Simulation summary

Cu4 S7 Se1 Sn2 Zn2 (Pm)
functional: r2SCAN0
theoretical band gap: 2.22 eV

As1 Mg1 P1 Sn1 (Cc)
functional: r2SCAN meta-GGA
mean electron mass: 0.13 m_e

Ca4 Li2 N1 P1 Se2 (I4/mmm)
functional: DFT (PBEsol)
energy of formation: -1.21 eV/atom

Ag4 In1 Sb4 Sn3 (Pm)
functional: DFT (PBEsol)
remark: without LO-TO splitting
top optical phonon: 156 cm-1

spinel cadmium gallium oxide
functional: AM05
volume: 11.7 Å³/atom

Nb5 Zr2 (R-3m)
functional: r2SCAN meta-GGA
density: 7.973 g/cm³
mean distance to the nearest neighbour: 2.864 Å
lattice constant a: 4.745 Å
lattice constant c: 20.73 Å
mean distance from the Zr site to its 14 nearest neighbours: 3.147 Å

Al1 In1 Zr2 (P4/mmm)
functional: r2SCAN meta-GGA
volume: 20.6 Å³/atom

Cs3 F1 O4 S1 (P-43m)
functional: DFT (PBEsol)
Poisson's ratio (Hill average): 0.305
longitudinal speed of sound in a polycrystal: 3.199 km/s
transverse speed of sound in a polycrystal: 1.696 km/s
elastic Debye temperature: 199.3 K